## delafossite CuYO2 (space group R-3m), point defect Ti_Y, substituted fraction x = 1/7
PET-OMat-S (machine-learned potential) results
substitutional energy: 2.0 eV

## theta-TaN (space group P-6m2), As substituting for Ta, 1 in 18
r²SCAN+SOC results
remark: doubtful: it includes the strain energy of another functional's geometry
substitutional energy: 5.6 eV